ZrTiPt2Si2 (space group P-4m2) (-2.4% biaxial strain in the (100) plane, other dimensions held) was studied in PBEsol (remark: doubtful), where its average high-frequency dielectric constant equals 16.95 and its orientationally averaged refractive index in the long-wavelength limit equals 4.117.

Within r²SCAN, CaAl2S4 (space group Cccm) is found to have an average high-frequency dielectric constant of 4.521 and an orientationally averaged refractive index in the long-wavelength limit of 2.126.

Within PBEsol, Ac3LuO4Se2 (space group Cm) is found to have an average high-frequency dielectric constant of 5.489 and an orientationally averaged refractive index in the long-wavelength limit of 2.343.

Within PBEsol, TlScF6 (space group R-3) (+3.6% uniaxial strain along [0001]) is found to have an average high-frequency dielectric constant of 2.562 and an orientationally averaged refractive index in the long-wavelength limit of 1.601.

Within PBEsol, CdZn7Te8 (space group P3m1) (remark: doubtful) is found to have an average high-frequency dielectric constant of 8.795, a mean phonon thermal conductivity κph at a temperature of 300 K of 7.169 W/m-K, a 300 K lattice thermal conductivity (LTC) transverse to the c axis of 7.827 W/m-K, a c-axis lattice thermal conductivity at room temperature of 5.855 W/m-K, an average κL at room temperature (isotopically pure) of 7.385 W/m-K and an orientationally averaged refractive index in the long-wavelength limit of 2.966.

Within PBEsol, SrCO3 (space group P2_1/m) is found to have an average high-frequency dielectric constant of 2.792 and an orientationally averaged refractive index in the long-wavelength limit of 1.671. As measured, SrCO3 (Pnma) has a refractive index of 1.61 (at 589 nm).

Within r2SCAN+D4, AgNO3 (space group R-3c) (+3% shear strain between [0001] and [11-20]) is found to have an average high-frequency dielectric constant of 3.477 and an orientationally averaged refractive index in the long-wavelength limit of 1.865. Measurements on unstrained AgNO3 (Pbca) find a refractive index of 1.744 (293 K).

Within PBEsol, Ga3BP4 (space group Amm2) (remark: doubtful) is found to have an average high-frequency dielectric constant of 11.02, a mean phonon thermal conductivity κph at a temperature of 300 K of 33.18 W/m-K, an average κL at room temperature (isotopically pure) of 34.68 W/m-K and an orientationally averaged refractive index in the long-wavelength limit of 3.319.

Within r2SCAN+D3(BJ), orthorhombic MgSiN2 (space group Pna2_1) (-2.4% uniaxial strain along [100]) is found to have an average high-frequency dielectric constant of 4.078 and an orientationally averaged refractive index in the long-wavelength limit of 2.019.

NaLi3H4Se4 (space group C2) was studied in r²SCAN, where its average high-frequency dielectric constant equals 3.147 and its orientationally averaged refractive index in the long-wavelength limit equals 1.774.

Within PBEsol, Be2SnZn2Te5 (space group Imm2) (remark: doubtful) is found to have an average high-frequency dielectric constant of 11.24 and an orientationally averaged refractive index in the long-wavelength limit of 3.352.

Rb2K3AuO2Te (space group Pmm2) (on the lattice of Rb2K3AgO2Te) was studied in r2SCAN+D4, where its average high-frequency dielectric constant equals 3.169 and its orientationally averaged refractive index in the long-wavelength limit equals 1.780.

Sr2PdO4 (space group Cmmm) was studied in PBEsol (remark: doubtful), where its average high-frequency dielectric constant equals 4.826 and its orientationally averaged refractive index in the long-wavelength limit equals 2.197.

Within PBEsol, SrScInO4 (space group Cmc21) is found to have an average high-frequency dielectric constant of 4.614 and an orientationally averaged refractive index in the long-wavelength limit of 2.148.

Within AK13, CsKSn2O3 (space group C2) is found to have an average high-frequency dielectric constant of 3.723 and an orientationally averaged refractive index in the long-wavelength limit of 1.929.

K2YScTe4 (space group P2/m) was studied in PBEsol (remark: doubtful), where its average high-frequency dielectric constant equals 7.660 and its orientationally averaged refractive index in the long-wavelength limit equals 2.768.

Within HLE16, Cs2Mg2CuAgSe4 (space group C2/m) is found to have an average high-frequency dielectric constant of 3.521 and an orientationally averaged refractive index in the long-wavelength limit of 1.877.

Within r2SCAN+D3(BJ), BeZn3S4 (space group R3m) is found to have an average high-frequency dielectric constant of 5.297, an orientationally averaged refractive index in the long-wavelength limit of 2.302 and an optical birefringence (extraordinary minus ordinary) of 0.016.

Within PBEsol, CsPdBr3 (space group C2/m) (+3% biaxial strain in the (100) plane) (remark: doubtful) is found to have an average high-frequency dielectric constant of 3.847 and an orientationally averaged refractive index in the long-wavelength limit of 1.961.

Within PBEsol, CsBe4P2As (space group P4/mmm) (remark: doubtful) is found to have an average high-frequency dielectric constant of 8.527, a mean phonon thermal conductivity κph at a temperature of 300 K of 7.140 W/m-K, a 300 K lattice thermal conductivity (LTC) transverse to the c axis of 9.366 W/m-K, a c-axis lattice thermal conductivity at room temperature of 2.689 W/m-K, an average κL at room temperature (isotopically pure) of 7.140 W/m-K and an orientationally averaged refractive index in the long-wavelength limit of 2.920.

Within LDA, KNaC2 (space group Pmmn) is found to have an average high-frequency dielectric constant of 2.760 and an orientationally averaged refractive index in the long-wavelength limit of 1.661.

Within PBEsol, AgCuAl2Te4 (space group I-4) (remark: doubtful) is found to have an average high-frequency dielectric constant of 9.752 and an orientationally averaged refractive index in the long-wavelength limit of 3.123.

Na2LiN9 (space group C2/m) was studied in r²SCAN, where its average high-frequency dielectric constant equals 2.448 and its orientationally averaged refractive index in the long-wavelength limit equals 1.565.

Ga4Al2P3As3 (space group P-4m2) (+4.5% uniaxial strain along [100]) was studied in PBEsol (remark: doubtful), where its average high-frequency dielectric constant equals 11.28 and its orientationally averaged refractive index in the long-wavelength limit equals 3.358.